First-principles data

PBEsol predicts that RbFr₃BrCl₃ (Amm2, No. 38) has a min. optical phonon freq. at Γ (imag. as negative) of 23.08 1/cm, an ε_∞ (isotropic average) of 2.617, a threshold energy for strong absorption (10 per micrometer) of 5.237 eV, a reflectivity at 589 nm of 7.273 %, a refractive index at 589 nm of 1.739 and a k at 589 nm of 0.000.
r2SCAN predicts that CuPt-ordered InP₀.₅As₀.₅ has a theoretical density of 5.142 g/cm3, an average nearest-neighbour interatomic distance of 2.581 Å, a lattice parameter a of 4.246 Å, a c-axis lattice parameter of 20.82 Å and a minimum distance from In to any other atom of 2.560 Å.